{"formula": "thermal atomic layer deposition of Al3Ta from Ta(CH3O)5 followed by Al(CH3)3 on the Al-terminated Al3Ta(110) surface", "case": "doses: 10 Pa for 2 s then 100 Pa for 10 s, with 5 s purges", "xc": "a mean-field microkinetic model on rev-vdW-DF2 (worse than guessing on published processes)", "remark": "this model missed its lab check; the model has no sink for the precursor's carbon, so any that stays limits growth; saturation is unsure, as dense layers rebuild the surface; no growth of Al3Ta, with solid TaC favoured; that may be false, as this functional puts deposition too far uphill; not yet steady", "net Al GPC at 100 °C [atoms/nm²]": -0.044, "net Ta GPC at 100 °C [atoms/nm²]": 0.046}
{"formula": "sphalerite ZnTe", "case": "substitutional Pb impurity at the Zn site (Pb_Zn)", "xc": "r2SCAN+rVV10 with HSE06 band edges", "remark": "spin-orbit coupling matters here, and is left out; a charge may not be stable", "(1+/2+) level relative to the valence band maximum [eV]": 0.10, "(1+/2+) level's depth below the conduction band minimum [eV]": 2.22}
{"formula": "Ta–O bond cleavage in TaO(OH)2-OTaO(OH)2 (a cluster model of Ta2O5) by HF in aqueous solution", "case": "no further explicit waters, etchant at 1 mol/L, a path on which the metal first binds the new group", "xc": "PBE0-D3(BJ)/SMD//B3LYP-D4", "remark": "this method missed its lab check; includes the metal's uptake of water; the metal may hold too few waters; forms with a further bridge, which can be much lower, were left out", "relative Gibbs energy of the pre-reactive complex (25 °C, separated reactants as zero) [kJ/mol]": -10.3, "Gibbs free energy of the first transition state (Ta-F bond formation and H transfer) relative to the separated reactants at 25 °C [kJ/mol]": -2.5, "Gibbs energy with respect to the infinitely separated reactants of the intermediate with the bond intact and a new group other than water coordinated to the metal at 25 °C [kJ/mol]": -61.8, "Gibbs free energy of TS2 (Ta–O bond cleavage) relative to the separated reactants at 25 °C [kJ/mol]": 1.4, "ΔG(separated reactants → product complex) at 25 °C [kJ/mol]": -16.6}
{"formula": "rutile GeO2", "sg": "P42/mnm", "case": "substitutional Zn impurity at the Ge site (Zn_Ge), charge +1, spin 3/2, about C2h symmetry, nucleus: Ge with 6 O at 1.82 to 1.93 Å, 1.93 Å from the atom with the most spin, mean of 2 alike", "xc": "r2SCAN on HSE06 geometries", "nuclear quadrupole coupling constant C_Q of ⁷³Ge [MHz]": 16.8, "integrated spin magnetization in the atom's Voronoi volume [electrons]": -0.010}
{"formula": "alpha-cristobalite SiO2 (101) surface carrying 4.9 × 10¹⁴ single silanols/cm²", "case": "gain peak (mostly the S-H stretch of weakly hydrogen-bonded SH bonded to Mo) in the infrared difference spectrum (after less before, reacting groups only, field normal to the surface, 20 cm-1 line width) of the step O-MoOCl3* + H2S → O-MoOCl2(SH)* + HCl (earlier: MoOCl4 binds at O-H and loses Cl as HCl), 1.6 nm² cell", "xc": "r2SCAN+rVV10", "remark": "such values missed their lab check in r2SCAN+rVV10; the product may have lower forms", "harmonic normal-mode frequency [cm-1]": 2625}
{"formula": "reaction Ni(acac)2* → Ni(acac)* + acac* on Ni/Si-terminated NiSi(111) precovered with 2.6 Si per nm²", "case": "1.54 nm² cell, acac: acetylacetonate", "xc": "harmonic transition-state theory on RPBE//rev-vdW-DF2", "remark": "DFT didn't follow the whole path; may be too fast, as any rise to the separated fragments isn't counted; the reactant is unbound in this method, so this means little", "log10 of the forward rate constant in s⁻¹ at 200 °C": 13.0, "log10 of the forward rate constant in s⁻¹ at 300 °C": 13.1, "log10 of the forward rate constant in s⁻¹ at 400 °C": 13.1}
{"formula": "O-covered Ir(111) (0.25 ML, fcc sites, 2×2)", "case": "O atom (bonded to H and C, and to Ir of the surface; donating an H bond to O) of intact adsorbed tBuOH, coverage 0.98 per nm²", "xc": "r2SCAN+rVV10", "d_O-H [angstrom]": 0.97, "d_O-C [angstrom]": 1.48, "O(adsorbate)-Ir(surface) bond distance [angstrom]": 2.22, "donated H-bond length (H···O) [angstrom]": 2.03, "vertical distance above the highest heavy atom of the adsorbate-free surface [angstrom]": 1.0}
{"formula": "the aqueous conversion of [Fe(C6H5O2)(H2O)4]⁺ (octahedral, quintet, ligand bound by 1 phenolic O and 1 phenolic OH, protonated at coordinated phenolic O) to [Fe(C6H5O2)(H2O)5]⁺ (octahedral, quintet, ligand bound by 1 phenolic O, protonated at phenolic O)", "case": "balanced by liquid water; ligand, in any protonation state: catecholate", "xc": "ωB97M-V/SMD//B3LYP-D4 with 12 explicit outer waters and a learned potential's vibrations", "remark": "not checked against measurements; unsure by about 10 kJ/mol", "ΔG⦵ at 25 °C [kJ/mol]": 9.0}